{"compound": "non-crystalline In–Ga–Zn oxide with [In]:[Ga]:[Zn] = 1:3:2", "system": "O atom (bonded to 1 In, 1 Ga and 1 Zn; 3.94 Å from the defect) at interstitial H (charge -1; as a hydroxyl; nearest metals Zn at 2.2 Å, Ga at 2.5 Å, Ga at 2.7 Å, In at 2.8 Å and Ga at 3.0 Å)", "method": "r2SCAN meta-GGA", "remark": "such values missed their lab check; a learned potential made the glass; it may ionize in a larger cell; metals trap two of the electrons, and in HSE06 such forms are almost never as stable as charge +1; includes a lasting rearrangement of the glass", "¹⁷O C_Q [MHz]": 3.76, "electric field gradient asymmetry parameter": 0.73}
{"compound": "a-In-Zn-O (cation ratio In:Zn = 1:1)", "system": "O atom (bonded to 3 In; to 4 In without the defect; 3.60 Å from the defect) at interstitial H (charge -1; as a hydroxyl; nearest metals In at 2.7 Å, In at 2.7 Å, In at 2.9 Å, In at 3.1 Å and Zn at 3.1 Å)", "method": "r2SCAN meta-GGA", "remark": "such values missed their lab check; a learned potential made the glass; it may ionize in a larger cell; metals trap two of the electrons, and in HSE06 such forms are almost never as stable as charge +1; includes a lasting rearrangement of the glass; the sign means little, as η is near 1", "¹⁷O C_Q [MHz]": -4.69, "electric field gradient asymmetry parameter": 0.94}